DFT results

Formula; Method; Remark; Reaction energy (each species adsorbed separately) [eV]
dissociation of adsorbed CH₂NH into CH₂N* and H* on Si-terminated TaSi₂(10-12); rev-vdW-DF2; "not checked against measurements; the surface itself rearranges"; -0.23
elementary step Si(CH₃)(OH)* + * → CH₃* + SiOH* on Mo(110); r²SCAN+rVV10//rev-vdW-DF2; not checked against measurements; -0.53
bond scission of adsorbed SiH₃CH₃ that gives CH₃* and SiH₃* on the Si-terminated (10-12) surface of NbSi₂; RPBE//rev-vdW-DF2; not checked against measurements; -0.29
*CHOH → *COH + *H over Rh(111); RPBE//rev-vdW-DF2; not checked against measurements; -0.80